First-principles data

At the rev-vdW-DF2 level, the step in which adsorbed (CH3)3CNH2 and adsorbed O react to give adsorbed CH3C(CH2)(CH3)NH2 and adsorbed OH on Mo(110) (remark: this method missed its lab check) shows a ΔE‡ from the separately adsorbed reactants of 1.45 eV.

At the optB88-vdW//rev-vdW-DF2 level, the reaction H2O* + O* → 2 OH* on Ru(0001) precovered with 11.8 O per nm² (1.02 nm² cell) (remark: the same calculation in rev-vdW-DF2 missed its lab check on clean surfaces' barriers; the layer rearranges into a higher form than its reference, and a lower one may exist) shows a ΔE‡ from the separately adsorbed reactants of 0.96 eV.